Simulation summary

1. ZnCdSi2As4 (space group C2): HSE06 hybrid DFT computed E_g 1.70 eV
2. Zn2PBr (space group I-42d): DFT (PBEsol) lattice parameter along the a axis 5.651 Å, c lattice constant 11.46 Å, density 4.388 g cm⁻³, average nearest-neighbor distance 2.373 Å, average distance from Br to its 4 nearest neighbors 2.682 Å
3. Ba3Cu2Fe2O5Se2 (space group I4/mmm), neutral Se vacancy, 28-atom supercell: DFT (PBEsol) (remark: not the ground state) density of states within about 0.4 eV of the Fermi energy 0.427 states/eV per atom, spin polarization P close to the Fermi level -22.91 %, total spin magnetic moment of the cell 15.72 μB, maximum spin magnetic moment on a single atom 3.210 μB
4. In5Ga3Te2Se6 (space group P3m1), I substituting for Te (next to 3 In), 1 in 6: r2SCAN+D3(BJ) lattice parameter along the a axis 3.998 Å, c lattice constant 33.67 Å, ⟨d⟩ from the doped site to its 3 NNs 2.970 Å, relative change in volume per atom 0.242 %